Calculated properties

Q: What does DD-PBE0 on HSE06 geometries give for a pair made of C at an interstitial site and Sb at a substitutional site (C_i–Sb_Si) in Si (silicon) (charge +2, spin 1/2, about Cs symmetry, nucleus: Si with 4 Si at 2.34 to 2.36 Å, 3.25 Å from the atom with the most spin, mean of 2 alike) (remark: the isotropic part lacks core polarization)?
A: The ²⁹Si isotropic hyperfine coupling constant is -18.6 MHz and the silicon-29 dipolar hyperfine coupling constant (A∥ − A_iso)/2 is -5.22 MHz.